- TlIn4I5 in Immm: WC (remark: doubtful) CBM effective mass 0.29 mₑ
- LaLuAl2O6 in P4/mmm: AM05 CBM effective mass 0.49 mₑ
- ordered InTe0.125S0.25Se0.625 in Pm: HISS CBM effective mass 0.16 mₑ
- Zn2SnGeO6 in R3: LDA CBM effective mass 0.22 mₑ
- BaHfAsPO8 in Cm: LAK CBM effective mass 0.57 mₑ
- TlHgInCl6 in P312: PBEsol CBM effective mass 0.66 mₑ
- BaSrCa2Sb2O in Imm2: r2SCAN CBM effective mass 0.23 mₑ
- Mg2SeI2 in R-3m, two-dimensional (2D) nanosheet, 3 layers: HSE06+D3 CBM effective mass 0.30 mₑ
- BaSiTe3 in P-1: r2SCAN CBM effective mass 0.81 mₑ
- Ag2SiTe3 in Cc: HISS+SOC CBM effective mass 0.14 mₑ
- zirconium tungstate in C2/c: PBEsol CBM effective mass 1.02 mₑ
- ordered CdTe0.375Se0.5S0.125 in Cm: PBEsol CBM effective mass 0.05 mₑ